Within r2SCAN+D3(BJ), a sheet of SnGeTe3Se is found to have a work function of 5.29 eV.
Within r2SCAN, C substituting for N (site 1 of 3) in Hf3ZrN4 [Pmmm] (25% C) is found to have a density of states within about 0.4 eV of the Fermi level of 0.268 states/eV per atom.
Neutral He_i in Si2C3 [I-4m2] (C-rich case, periodic cell with 50 atoms) was studied in r2SCAN, where its formation energy equals 3.40 eV.
the MgYRu (010) surface [Cmcm] (d_slab = 4.5 Å) was studied in PBEsol, where its mean distance to the nearest neighbour equals 2.726 Å, its distance between the film's outermost nuclei equals 2.928 Å and its shortest distance between two atoms equals 2.471 Å.
Within LDA, the Ir (110) surface (d_slab = 4.1 Å) (remark: doubtful: it includes the strain energy of another functional's geometry) is found to have a surface energy of 3.50 J/m2.
Within PBE, Ga2ScAlO6 [P1] (remark: doubtful: it includes the strain energy of another functional's geometry) is found to have a formation energy of -2.50 eV/atom.
Within PBEsol, AuAg9In2 [P4/mmm] (remark: doubtful) is found to have a density of states within about 0.4 eV of the Fermi level of 0.261 states/eV per atom.
Within PBE+D3(BJ), a sheet of BiSbSeTe2 [C2/m] (1 layer) is found to have an electron affinity of 4.34 eV.
the half-Heusler YPtSb (110) surface (d_slab = 6.9 Å) was studied in r2SCAN+rVV10, where its surface energy equals 1.43 J/m2.
BiSbS3 [Cm] was studied in PET-OMat-S+D3(BJ) (machine-learned potential), where its volume equals 24.3 Å³/atom.
the Ni2GeNb (100) surface [Pmmn] (d_slab = 8.0 Å) was studied in PBEsol, where its density of states within about 0.2 eV of the Fermi level equals 1.030 states/eV per atom.
S_Se (next to 3 Mo) in WMoSe2Te2 [P3m1] (site fraction 1/8) was studied in rev-vdW-DF2, where its lattice constant a equals 3.409 Å, its lattice constant c equals 13.49 Å, its mean distance from the doped site to its 3 nearest neighbours equals 2.429 Å and its change in volume per atom equals -0.761 %.